Computed values

1. A15 GeMo3 [Pm-3n, No. 223]: hybrid DFT (HSE06) (remark: not checked against measurements) ρλ at constant λ 9.45 ×10⁻¹⁶ Ω m²
2. B3V2 [Cmcm, No. 63]: LAK (remark: not checked against measurements) resistivity–mean free path product for transport along a, constant-λ approximation 10.3 ×10⁻¹⁶ Ω m², (ρ₀λ)_b, constant mean free path 12.9 ×10⁻¹⁶ Ω m², ρλ along the c axis at constant λ 8.14 ×10⁻¹⁶ Ω m², ρλ averaged over directions at constant λ 10.1 ×10⁻¹⁶ Ω m²
3. Ba5Sn3 [I4/mcm, No. 140], DFT-r2SCAN optimised crystal structure: LAK (remark: its Fermi surface is small, so slight doping could change this greatly) resistivity–mean free path product for transport along a, constant-λ approximation 142 ×10⁻¹⁶ Ω m², ρλ along the c axis at constant λ 432 ×10⁻¹⁶ Ω m², resistivity-mean free path product ρλ in the constant-λ approximation (from the orientationally averaged conductivity) 183 ×10⁻¹⁶ Ω m²
4. L12 Al3Zr [Pm-3m]: DFT (r2SCAN) (remark: not checked against measurements) ρλ at constant λ 9.72 ×10⁻¹⁶ Ω m²
5. CaIrSn2 [Cmcm, No. 63], after r2SCAN structural relaxation, unit cell with a < c < b: DFT-PBEsol resistivity–mean free path product for transport along a, constant-λ approximation 15.6 ×10⁻¹⁶ Ω m², (ρ₀λ)_b, constant mean free path 27.5 ×10⁻¹⁶ Ω m², ρλ along the c axis at constant λ 19.8 ×10⁻¹⁶ Ω m², resistivity-mean free path product ρλ in the constant-λ approximation (from the orientationally averaged conductivity) 19.9 ×10⁻¹⁶ Ω m²
6. Al2Fe3Si4 [Cmcm, No. 63], after r2SCAN structural relaxation, unit cell with a < c < b: LAK resistivity–mean free path product for transport along a, constant-λ approximation 9.69 ×10⁻¹⁶ Ω m², (ρ₀λ)_b, constant mean free path 227 ×10⁻¹⁶ Ω m², ρλ along the c axis at constant λ 226 ×10⁻¹⁶ Ω m², resistivity-mean free path product ρλ in the constant-λ approximation (from the orientationally averaged conductivity) 26.8 ×10⁻¹⁶ Ω m²
7. LaZnGa [P63/mmc], r2SCAN structure: LAK resistivity–mean free path product for transport along a, constant-λ approximation 28.7 ×10⁻¹⁶ Ω m², ρλ along the c axis at constant λ 39.5 ×10⁻¹⁶ Ω m², resistivity-mean free path product ρλ in the constant-λ approximation (from the orientationally averaged conductivity) 31.6 ×10⁻¹⁶ Ω m²
8. Ta3Be2 [P4/mbm], r2SCAN structure: DFT (r2SCAN) resistivity–mean free path product for transport along a, constant-λ approximation 11.7 ×10⁻¹⁶ Ω m², ρλ along the c axis at constant λ 6.92 ×10⁻¹⁶ Ω m², resistivity-mean free path product ρλ in the constant-λ approximation (from the orientationally averaged conductivity) 9.50 ×10⁻¹⁶ Ω m²
9. AsSiTa [P4/nmm, No. 129], DFT-r2SCAN optimised crystal structure: DFT-PBEsol resistivity–mean free path product for transport along a, constant-λ approximation 33.4 ×10⁻¹⁶ Ω m², ρλ along the c axis at constant λ 26.5 ×10⁻¹⁶ Ω m², resistivity-mean free path product ρλ in the constant-λ approximation (from the orientationally averaged conductivity) 30.8 ×10⁻¹⁶ Ω m²
10. Cu5Sn2Te7 [C2], r2SCAN structure, axes b < c < a: LAK (remark: without dispersion, so weakly bound layers or chains may lie too far apart) resistivity-mean free path product ρλ in the constant-λ approximation (from the orientationally averaged conductivity) 43.9 ×10⁻¹⁶ Ω m²
11. KCu4As2 [R-3m], r2SCAN structure: r2SCAN + SOC resistivity–mean free path product for transport along a, constant-λ approximation 14.1 ×10⁻¹⁶ Ω m², ρλ along the c axis at constant λ 1560 ×10⁻¹⁶ Ω m², resistivity-mean free path product ρλ in the constant-λ approximation (from the orientationally averaged conductivity) 21.1 ×10⁻¹⁶ Ω m²
12. Ga5Pd [I4/mcm, No. 140], DFT-r2SCAN optimised crystal structure: r2SCAN + SOC resistivity–mean free path product for transport along a, constant-λ approximation 29.8 ×10⁻¹⁶ Ω m², ρλ along the c axis at constant λ 10.9 ×10⁻¹⁶ Ω m², resistivity-mean free path product ρλ in the constant-λ approximation (from the orientationally averaged conductivity) 18.9 ×10⁻¹⁶ Ω m²
13. InLa2Ni2 [Pbam, No. 55], structure optimized with r2SCAN, axes chosen so that b > a > c: DFT-PBEsol resistivity–mean free path product for transport along a, constant-λ approximation 31.9 ×10⁻¹⁶ Ω m², (ρ₀λ)_b, constant mean free path 23.2 ×10⁻¹⁶ Ω m², ρλ along the c axis at constant λ 14.6 ×10⁻¹⁶ Ω m², resistivity-mean free path product ρλ in the constant-λ approximation (from the orientationally averaged conductivity) 21.0 ×10⁻¹⁶ Ω m²
14. Cu2Sb [P4/nmm], r2SCAN structure: r2SCAN + SOC resistivity–mean free path product for transport along a, constant-λ approximation 11.0 ×10⁻¹⁶ Ω m², ρλ along the c axis at constant λ 15.0 ×10⁻¹⁶ Ω m², resistivity-mean free path product ρλ in the constant-λ approximation (from the orientationally averaged conductivity) 12.0 ×10⁻¹⁶ Ω m²
15. AlY2 [Pnma, No. 62], r²SCAN geometry, b < a < c setting: r2SCAN + SOC resistivity–mean free path product for transport along a, constant-λ approximation 23.3 ×10⁻¹⁶ Ω m², (ρ₀λ)_b, constant mean free path 32.4 ×10⁻¹⁶ Ω m², ρλ along the c axis at constant λ 22.2 ×10⁻¹⁶ Ω m², resistivity-mean free path product ρλ in the constant-λ approximation (from the orientationally averaged conductivity) 25.3 ×10⁻¹⁶ Ω m²
16. BaRh2P2 [I4/mmm], r2SCAN structure: LAK resistivity–mean free path product for transport along a, constant-λ approximation 11.9 ×10⁻¹⁶ Ω m², ρλ along the c axis at constant λ 19.5 ×10⁻¹⁶ Ω m², resistivity-mean free path product ρλ in the constant-λ approximation (from the orientationally averaged conductivity) 13.6 ×10⁻¹⁶ Ω m²